formula  space group  method  calculated band gap [eV]  observed
FePd5Sb  P4/mmm, No. 123  PBEsol+DMFT  0.00  -
Al2Te3  I4_1md, No. 109  vdW-DF2  1.57  Al2Te3 (phase not stated): band gap = 2.5 eV
Pd7Ge2Si2  P3m1, No. 156  r2SCAN+rVV10  0.00  -
BeZnSe2  Cm, No. 8  GW (G₀W₀@r2SCAN)  3.55  -